## amorphous 10:1:1 indium-gallium-zinc oxide, In atom (neighbours O at 2.04, 2.11, 2.14, 2.19 and 2.19 Å; nearest metal In at 3.11 Å; 2.82 Å from the defect) at interstitial H (charge 0; as H on metal; nearest metals Zn at 1.7 Å, In at 2.2 Å, In at 2.8 Å, In at 3.0 Å and Ga at 3.2 Å)
DFT-r2SCAN results
remark: a learned potential made the glass; the structure isn't a minimum in HSE06; this method's Ga and In couplings were 30 to 70% too small in two measured radicals; the isotropic part lacks core polarization; this form is never the stable one in HSE06
¹¹⁵In isotropic hyperfine coupling constant: -36.5 MHz
smallest-magnitude principal value of the ¹¹⁵In hyperfine tensor: -35.3 MHz
intermediate-magnitude principal value of the ¹¹⁵In hyperfine tensor: -36.3 MHz
largest-magnitude principal value of the ¹¹⁵In hyperfine tensor: -37.8 MHz

## a-InGaZnO4 (low density, 5.53 g/cc), In atom (neighbours O at 2.10, 2.17 and 2.28 Å; nearest metal Zn at 3.33 Å; 2.19 Å from the defect) with the most spin in its sphere at an O vacancy holding one H (charge 0; as H on metal; the missing O was bonded to 2 In and 1 Zn; nearest metals Zn at 1.9 Å, In at 2.2 Å, In at 2.2 Å, In at 3.2 Å and Zn at 3.2 Å)
LAK on r2SCAN geometries results
remark: not checked against measurements; a learned potential made the glass; it may ionize in a larger cell; the isotropic part lacks core polarization; this form is never the stable one in HSE06
¹¹⁵In isotropic hyperfine coupling constant: 9100 MHz
smallest-magnitude principal value of the ¹¹⁵In hyperfine tensor: 9015 MHz
intermediate-magnitude principal value of the ¹¹⁵In hyperfine tensor: 9017 MHz
largest-magnitude principal value of the ¹¹⁵In hyperfine tensor: 9267 MHz

## amorphous 3:2:1 indium-gallium-zinc oxide, In atom (neighbours O at 2.05, 2.13, 2.17, 2.26 and 2.29 Å; nearest metal Zn at 3.09 Å; 4.66 Å from the defect) at an O vacancy (charge +1; the missing O was bonded to 3 In and 1 Ga; nearest metals In at 1.9 Å, In at 2.3 Å, In at 2.5 Å, Ga at 2.8 Å and In at 3.8 Å)
DFT-r2SCAN results
remark: not checked against measurements; a learned potential made the glass; it may ionize in a larger cell; this method's Ga and In couplings were 30 to 70% too small in two measured radicals; the isotropic part lacks core polarization; this form is never the stable one in HSE06
¹¹⁵In isotropic hyperfine coupling constant: 279 MHz
smallest-magnitude principal value of the ¹¹⁵In hyperfine tensor: 275 MHz
intermediate-magnitude principal value of the ¹¹⁵In hyperfine tensor: 275 MHz
largest-magnitude principal value of the ¹¹⁵In hyperfine tensor: 285 MHz

## amorphous 2:1:1 indium-gallium-zinc oxide, In atom (neighbours O at 2.12, 2.15, 2.23, 2.23, 2.24 and 2.33 Å; nearest metal Zn at 2.89 Å; 4.93 Å from the defect) at an O vacancy (charge +1; the missing O was bonded to 1 In, 1 Ga and 1 Zn; nearest metals Ga at 1.6 Å, In at 2.3 Å, Zn at 2.6 Å, Ga at 3.4 Å and Zn at 3.5 Å)
LAK on r2SCAN geometries results
remark: not checked against measurements; a learned potential made the glass; the isotropic part lacks core polarization; this form is never the stable one in HSE06
¹¹⁵In isotropic hyperfine coupling constant: 51.4 MHz
smallest-magnitude principal value of the ¹¹⁵In hyperfine tensor: 49.2 MHz
intermediate-magnitude principal value of the ¹¹⁵In hyperfine tensor: 49.5 MHz
largest-magnitude principal value of the ¹¹⁵In hyperfine tensor: 55.5 MHz

## In-Zn-O in the amorphous phase (In:Zn at. ratio 1:1), In atom (neighbours O at 2.12, 2.12, 2.13 and 2.24 Å; nearest metal Zn at 3.02 Å; 2.12 Å from the defect) with the most spin in its sphere at an O vacancy (charge +1; the missing O was bonded to 4 In; nearest metals In at 2.1 Å, In at 2.3 Å, In at 2.4 Å, In at 2.4 Å and Zn at 3.3 Å)
HSE06 on r2SCAN geometries results
remark: not checked against measurements; a learned potential made the glass; it may ionize in a larger cell; this method's Ga and In couplings were 30 to 70% too small in two measured radicals; the isotropic part lacks core polarization; this form is never the stable one in HSE06
¹¹⁵In isotropic hyperfine coupling constant: 1934 MHz
smallest-magnitude principal value of the ¹¹⁵In hyperfine tensor: 1892 MHz
intermediate-magnitude principal value of the ¹¹⁵In hyperfine tensor: 1896 MHz
largest-magnitude principal value of the ¹¹⁵In hyperfine tensor: 2015 MHz

## amorphous 4:1:1 indium-gallium-zinc oxide, In atom (neighbours O at 2.03, 2.06, 2.10 and 2.14 Å; nearest metal Ga at 3.41 Å; 4.33 Å from the defect) at an O vacancy (charge +1; the missing O was bonded to 4 In; nearest metals In at 1.8 Å, In at 2.1 Å, In at 2.2 Å, In at 2.6 Å and In at 3.6 Å)
DFT-r2SCAN results
remark: not checked against measurements; a learned potential made the glass; this method's Ga and In couplings were 30 to 70% too small in two measured radicals; the isotropic part lacks core polarization; this form is never the stable one in HSE06
¹¹⁵In isotropic hyperfine coupling constant: 76.8 MHz
smallest-magnitude principal value of the ¹¹⁵In hyperfine tensor: 75.1 MHz
intermediate-magnitude principal value of the ¹¹⁵In hyperfine tensor: 75.2 MHz
largest-magnitude principal value of the ¹¹⁵In hyperfine tensor: 80.2 MHz

## amorphous 2:1:3 indium-gallium-zinc oxide, In atom (neighbours O at 2.08, 2.10, 2.14, 2.16 and 2.16 Å; nearest metal Zn at 2.93 Å; 5.45 Å from the defect) at an O vacancy (charge +1; the missing O was bonded to 2 In and 2 Zn; nearest metals In at 1.8 Å, Zn at 1.8 Å, Zn at 2.4 Å, In at 2.4 Å and Zn at 3.7 Å)
HSE06 on r2SCAN geometries results
remark: not checked against measurements; a learned potential made the glass; it may ionize in a larger cell; this method's Ga and In couplings were 30 to 70% too small in two measured radicals; the isotropic part lacks core polarization; this form is never the stable one in HSE06
¹¹⁵In isotropic hyperfine coupling constant: 54.5 MHz
smallest-magnitude principal value of the ¹¹⁵In hyperfine tensor: 51.2 MHz
intermediate-magnitude principal value of the ¹¹⁵In hyperfine tensor: 51.7 MHz
largest-magnitude principal value of the ¹¹⁵In hyperfine tensor: 60.6 MHz

## In-Zn-O in the amorphous phase (In:Zn at. ratio 2:1), In atom (neighbours O at 2.03, 2.05, 2.09, 2.18 and 2.30 Å; nearest metal In at 3.13 Å; 3.71 Å from the defect) at an O vacancy (charge +1; the missing O was bonded to 1 In and 2 Zn; nearest metals Zn at 1.8 Å, In at 2.1 Å, Zn at 2.5 Å, In at 3.5 Å and In at 3.5 Å)
DFT-r2SCAN results
remark: not checked against measurements; a learned potential made the glass; this method's Ga and In couplings were 30 to 70% too small in two measured radicals; the isotropic part lacks core polarization; this form is never the stable one in HSE06
¹¹⁵In isotropic hyperfine coupling constant: -29.6 MHz
smallest-magnitude principal value of the ¹¹⁵In hyperfine tensor: -28.8 MHz
intermediate-magnitude principal value of the ¹¹⁵In hyperfine tensor: -29.0 MHz
largest-magnitude principal value of the ¹¹⁵In hyperfine tensor: -30.9 MHz

## amorphous 1:1:4 indium-gallium-zinc oxide, In atom (neighbours O at 2.03, 2.06, 2.10 and 2.13 Å; nearest metal Zn at 3.08 Å; 2.5 Å from the defect) at an O vacancy (charge +1; the missing O was bonded to 1 In, 1 Ga and 2 Zn; nearest metals Ga at 1.8 Å, Zn at 2.0 Å, In at 2.5 Å, Zn at 2.6 Å and Ga at 3.2 Å)
DFT-r2SCAN results
remark: not checked against measurements; a learned potential made the glass; this method's Ga and In couplings were 30 to 70% too small in two measured radicals; the isotropic part lacks core polarization; this form is never the stable one in HSE06
¹¹⁵In isotropic hyperfine coupling constant: 71.3 MHz
smallest-magnitude principal value of the ¹¹⁵In hyperfine tensor: 67.2 MHz
intermediate-magnitude principal value of the ¹¹⁵In hyperfine tensor: 67.7 MHz
largest-magnitude principal value of the ¹¹⁵In hyperfine tensor: 78.9 MHz

## In-Zn-O in the amorphous phase (In:Zn at. ratio 1:5), In atom (neighbours O at 2.09, 2.13, 2.16, 2.19 and 2.24 Å; nearest metal Zn at 2.97 Å; 3.26 Å from the defect) at interstitial H (charge 0; as H on metal; nearest metals Zn at 1.6 Å, Zn at 1.8 Å, In at 2.7 Å, Zn at 2.9 Å and Zn at 2.9 Å)
LAK on r2SCAN geometries results
remark: a learned potential made the glass; the structure isn't a minimum in HSE06; the isotropic part lacks core polarization; this form is never the stable one in HSE06
¹¹⁵In isotropic hyperfine coupling constant: -52.9 MHz
smallest-magnitude principal value of the ¹¹⁵In hyperfine tensor: -51.7 MHz
intermediate-magnitude principal value of the ¹¹⁵In hyperfine tensor: -53.1 MHz
largest-magnitude principal value of the ¹¹⁵In hyperfine tensor: -53.9 MHz

## amorphous In-Ga-Zn oxide (In:Ga:Zn = 1:2:1), In atom (neighbours O at 2.14, 2.17, 2.19, 2.19 and 2.20 Å; nearest metal Zn at 3.10 Å; 1.94 Å from the defect) at an O vacancy (charge +1; the missing O was bonded to 1 In, 2 Ga and 1 Zn; nearest metals Ga at 1.8 Å, In at 1.9 Å, Ga at 2.5 Å, Zn at 2.6 Å and Ga at 3.8 Å)
LAK on r2SCAN geometries results
remark: not checked against measurements; a learned potential made the glass; the isotropic part lacks core polarization; this form is never the stable one in HSE06
¹¹⁵In isotropic hyperfine coupling constant: 886 MHz
smallest-magnitude principal value of the ¹¹⁵In hyperfine tensor: 842 MHz
intermediate-magnitude principal value of the ¹¹⁵In hyperfine tensor: 843 MHz
largest-magnitude principal value of the ¹¹⁵In hyperfine tensor: 974 MHz

## amorphous In-Ga-Zn oxide (In:Ga:Zn = 1:4:1), In atom (neighbours O at 2.03, 2.09, 2.10, 2.19 and 2.29 Å; nearest metal Zn at 3.12 Å; 4.39 Å from the defect) at an O vacancy (charge +1; the missing O was bonded to 3 Ga; nearest metals Ga at 1.8 Å, Ga at 2.4 Å, Ga at 2.8 Å, Ga at 2.9 Å and Ga at 3.1 Å)
LAK on r2SCAN geometries results
remark: not checked against measurements; a learned potential made the glass; the isotropic part lacks core polarization; this form is never the stable one in HSE06
¹¹⁵In isotropic hyperfine coupling constant: 54.2 MHz
smallest-magnitude principal value of the ¹¹⁵In hyperfine tensor: 51.0 MHz
intermediate-magnitude principal value of the ¹¹⁵In hyperfine tensor: 51.7 MHz
largest-magnitude principal value of the ¹¹⁵In hyperfine tensor: 60.0 MHz

## In-Zn-O in the amorphous phase (In:Zn at. ratio 1:2), In atom (neighbours O at 2.08, 2.12, 2.16, 2.17 and 2.22 Å; nearest metal In at 3.13 Å; 6.92 Å from the defect) at an O vacancy (charge +1; the missing O was bonded to 2 In and 2 Zn; nearest metals Zn at 2.1 Å, Zn at 2.2 Å, In at 2.3 Å, In at 2.6 Å and Zn at 3.3 Å)
HSE06 on r2SCAN geometries results
remark: not checked against measurements; a learned potential made the glass; it may ionize in a larger cell; this method's Ga and In couplings were 30 to 70% too small in two measured radicals; the isotropic part lacks core polarization; this form is never the stable one in HSE06
¹¹⁵In isotropic hyperfine coupling constant: 176 MHz
smallest-magnitude principal value of the ¹¹⁵In hyperfine tensor: 170 MHz
intermediate-magnitude principal value of the ¹¹⁵In hyperfine tensor: 171 MHz
largest-magnitude principal value of the ¹¹⁵In hyperfine tensor: 186 MHz

## amorphous In-Ga-Zn oxide (In:Ga:Zn = 2:3:1), In atom (neighbours O at 2.11, 2.23, 2.23, 2.26, 2.29 and 2.33 Å; nearest metal Zn at 3.18 Å; 4.82 Å from the defect) at an O vacancy (charge +1; the missing O was bonded to 2 In and 2 Ga; nearest metals Ga at 1.9 Å, In at 2.0 Å, In at 2.6 Å, Ga at 2.7 Å and Zn at 3.0 Å)
LAK on r2SCAN geometries results
remark: not checked against measurements; a learned potential made the glass; the isotropic part lacks core polarization; this form is never the stable one in HSE06
¹¹⁵In isotropic hyperfine coupling constant: 22.3 MHz
smallest-magnitude principal value of the ¹¹⁵In hyperfine tensor: 21.1 MHz
intermediate-magnitude principal value of the ¹¹⁵In hyperfine tensor: 21.4 MHz
largest-magnitude principal value of the ¹¹⁵In hyperfine tensor: 24.3 MHz

## amorphous In-Zn oxide (In:Zn = 1:3), In atom (neighbours O at 2.07, 2.10, 2.21, 2.21 and 2.27 Å; nearest metal Zn at 3.37 Å; 4.42 Å from the defect) at an O vacancy (charge +1; the missing O was bonded to 2 In and 2 Zn; nearest metals In at 1.8 Å, In at 2.3 Å, Zn at 2.5 Å, Zn at 2.9 Å and Zn at 2.9 Å)
LAK on r2SCAN geometries results
remark: not checked against measurements; a learned potential made the glass; it may ionize in a larger cell; the isotropic part lacks core polarization; this form is never the stable one in HSE06
¹¹⁵In isotropic hyperfine coupling constant: 55.7 MHz
smallest-magnitude principal value of the ¹¹⁵In hyperfine tensor: 55.2 MHz
intermediate-magnitude principal value of the ¹¹⁵In hyperfine tensor: 55.6 MHz
largest-magnitude principal value of the ¹¹⁵In hyperfine tensor: 56.3 MHz

## amorphous 5:1:3 indium-gallium-zinc oxide, In atom (neighbours O at 2.12, 2.19, 2.21, 2.26 and 2.26 Å; nearest metal In at 3.11 Å; 2.02 Å from the defect) with the most spin in its sphere at an O vacancy (charge +1; the missing O was bonded to 4 In; nearest metals In at 2.0 Å, In at 2.0 Å, In at 2.3 Å, In at 3.6 Å and In at 3.7 Å)
HSE06 on r2SCAN geometries results
remark: not checked against measurements; a learned potential made the glass; it may ionize in a larger cell; this method's Ga and In couplings were 30 to 70% too small in two measured radicals; the isotropic part lacks core polarization; this form is never the stable one in HSE06
¹¹⁵In isotropic hyperfine coupling constant: 1583 MHz
smallest-magnitude principal value of the ¹¹⁵In hyperfine tensor: 1535 MHz
intermediate-magnitude principal value of the ¹¹⁵In hyperfine tensor: 1537 MHz
largest-magnitude principal value of the ¹¹⁵In hyperfine tensor: 1678 MHz

## amorphous In-Ga oxide (In:Ga = 1:2), In atom (neighbours O at 2.03, 2.06, 2.10 and 2.16 Å; nearest metal Ga at 3.19 Å; 4.99 Å from the defect) at an O vacancy (charge +1; the missing O was bonded to 1 In and 2 Ga; nearest metals In at 1.9 Å, Ga at 1.9 Å, Ga at 2.3 Å, Ga at 3.1 Å and Ga at 3.7 Å)
HSE06 on r2SCAN geometries results
remark: not checked against measurements; a learned potential made the glass; this method's Ga and In couplings were 30 to 70% too small in two measured radicals; the isotropic part lacks core polarization; this form is never the stable one in HSE06
¹¹⁵In isotropic hyperfine coupling constant: 102 MHz
smallest-magnitude principal value of the ¹¹⁵In hyperfine tensor: 98.0 MHz
intermediate-magnitude principal value of the ¹¹⁵In hyperfine tensor: 98.0 MHz
largest-magnitude principal value of the ¹¹⁵In hyperfine tensor: 111 MHz

## In-Ga-O in the amorphous phase (In:Ga at. ratio 1:5), In atom (neighbours O at 2.04, 2.08, 2.10, 2.18 and 2.19 Å; nearest metal Ga at 2.99 Å; 4.67 Å from the defect) at an O vacancy holding one H (charge 0; as H on metal; the missing O was bonded to 1 In and 2 Ga; nearest metals Ga at 1.8 Å, Ga at 2.0 Å, In at 2.1 Å, Ga at 3.6 Å and Ga at 3.6 Å)
HSE06 on r2SCAN geometries results
remark: not checked against measurements; a learned potential made the glass; it may ionize in a larger cell; this method's Ga and In couplings were 30 to 70% too small in two measured radicals; the isotropic part lacks core polarization; this form is never the stable one in HSE06
¹¹⁵In isotropic hyperfine coupling constant: 180 MHz
smallest-magnitude principal value of the ¹¹⁵In hyperfine tensor: 179 MHz
intermediate-magnitude principal value of the ¹¹⁵In hyperfine tensor: 180 MHz
largest-magnitude principal value of the ¹¹⁵In hyperfine tensor: 181 MHz

## amorphous In-Ga-Zn oxide (In:Ga:Zn = 5:1:6), In atom (neighbours O at 2.08, 2.11, 2.12, 2.23 and 2.23 Å; nearest metal Zn at 2.92 Å; 4.81 Å from the defect) at an O vacancy (charge +1; the missing O was bonded to 2 In, 1 Ga and 1 Zn; nearest metals Ga at 1.8 Å, In at 2.0 Å, Zn at 2.4 Å, In at 2.7 Å and In at 3.6 Å)
DFT-r2SCAN results
remark: not checked against measurements; a learned potential made the glass; this method's Ga and In couplings were 30 to 70% too small in two measured radicals; the isotropic part lacks core polarization; this form is never the stable one in HSE06
¹¹⁵In isotropic hyperfine coupling constant: 69.6 MHz
smallest-magnitude principal value of the ¹¹⁵In hyperfine tensor: 66.3 MHz
intermediate-magnitude principal value of the ¹¹⁵In hyperfine tensor: 66.6 MHz
largest-magnitude principal value of the ¹¹⁵In hyperfine tensor: 76.0 MHz

## amorphous 1:3:2 indium-gallium-zinc oxide, In atom (neighbours O at 2.04, 2.16, 2.18, 2.21, 2.21 and 2.30 Å; nearest metal Ga at 2.98 Å; 4.09 Å from the defect) at interstitial H (charge 0; as H on metal; nearest metals Zn at 1.6 Å, Ga at 2.5 Å, Zn at 2.8 Å, Ga at 3.0 Å and In at 3.2 Å)
LAK on r2SCAN geometries results
remark: a learned potential made the glass; the structure isn't a minimum in HSE06; the isotropic part lacks core polarization; this form is never the stable one in HSE06
¹¹⁵In isotropic hyperfine coupling constant: -25.6 MHz
smallest-magnitude principal value of the ¹¹⁵In hyperfine tensor: -22.0 MHz
intermediate-magnitude principal value of the ¹¹⁵In hyperfine tensor: -27.3 MHz
largest-magnitude principal value of the ¹¹⁵In hyperfine tensor: -27.7 MHz

## amorphous 4:2:3 indium-gallium-zinc oxide, In atom (neighbours O at 2.05, 2.12, 2.12, 2.15, 2.19 and 2.61 Å; nearest metal Zn at 3.12 Å; 4.78 Å from the defect) at an O vacancy (charge +1; the missing O was bonded to 2 In and 1 Zn; nearest metals In at 2.0 Å, Zn at 2.1 Å, In at 2.2 Å, Ga at 3.5 Å and In at 3.5 Å)
HSE06 on r2SCAN geometries results
remark: not checked against measurements; a learned potential made the glass; it may ionize in a larger cell; this method's Ga and In couplings were 30 to 70% too small in two measured radicals; the isotropic part lacks core polarization; this form is never the stable one in HSE06
¹¹⁵In isotropic hyperfine coupling constant: 75.1 MHz
smallest-magnitude principal value of the ¹¹⁵In hyperfine tensor: 73.5 MHz
intermediate-magnitude principal value of the ¹¹⁵In hyperfine tensor: 73.7 MHz
largest-magnitude principal value of the ¹¹⁵In hyperfine tensor: 78.1 MHz

## amorphous In-Ga-Zn oxide (In:Ga:Zn = 3:1:2), In atom (neighbours O at 2.05, 2.13 and 2.18 Å; nearest metal Zn at 2.91 Å; 1.82 Å from the defect) with the most spin in its sphere at an O vacancy (charge +1; the missing O was bonded to 1 In, 2 Ga and 1 Zn; nearest metals In at 1.8 Å, Ga at 2.1 Å, Zn at 2.1 Å, Ga at 2.2 Å and In at 3.8 Å)
HSE06 on r2SCAN geometries results
remark: not checked against measurements; a learned potential made the glass; it may ionize in a larger cell; this method's Ga and In couplings were 30 to 70% too small in two measured radicals; the isotropic part lacks core polarization; this form is never the stable one in HSE06
¹¹⁵In isotropic hyperfine coupling constant: 5913 MHz
smallest-magnitude principal value of the ¹¹⁵In hyperfine tensor: 5819 MHz
intermediate-magnitude principal value of the ¹¹⁵In hyperfine tensor: 5823 MHz
largest-magnitude principal value of the ¹¹⁵In hyperfine tensor: 6096 MHz

## In-Zn-O in the amorphous phase (In:Zn at. ratio 5:1), In atom (neighbours O at 2.04, 2.06 and 2.07 Å; nearest metal Zn at 3.09 Å; 1.73 Å from the defect) with the most spin in its sphere at an O vacancy (charge +1; the missing O was bonded to 1 In and 2 Zn; nearest metals In at 1.7 Å, Zn at 2.1 Å, Zn at 2.7 Å, In at 3.6 Å and In at 3.6 Å)
DFT-r2SCAN results
remark: not checked against measurements; a learned potential made the glass; this method's Ga and In couplings were 30 to 70% too small in two measured radicals; the isotropic part lacks core polarization; this form is never the stable one in HSE06
¹¹⁵In isotropic hyperfine coupling constant: 3352 MHz
smallest-magnitude principal value of the ¹¹⁵In hyperfine tensor: 3247 MHz
intermediate-magnitude principal value of the ¹¹⁵In hyperfine tensor: 3249 MHz
largest-magnitude principal value of the ¹¹⁵In hyperfine tensor: 3560 MHz

## In2O3 in the amorphous phase, In atom (neighbours O at 2.09, 2.10, 2.16 and 2.18 Å; nearest metal In at 3.31 Å; 1.98 Å from the defect) with the most spin in its sphere at an O vacancy (charge +1; the missing O was bonded to 4 In; nearest metals In at 2.0 Å, In at 2.2 Å, In at 2.3 Å, In at 2.7 Å and In at 3.4 Å)
HSE06 on r2SCAN geometries results
remark: not checked against measurements; a learned potential made the glass; it may ionize in a larger cell; this method's Ga and In couplings were 30 to 70% too small in two measured radicals; the isotropic part lacks core polarization; this form is never the stable one in HSE06
¹¹⁵In isotropic hyperfine coupling constant: 1871 MHz
smallest-magnitude principal value of the ¹¹⁵In hyperfine tensor: 1816 MHz
intermediate-magnitude principal value of the ¹¹⁵In hyperfine tensor: 1821 MHz
largest-magnitude principal value of the ¹¹⁵In hyperfine tensor: 1978 MHz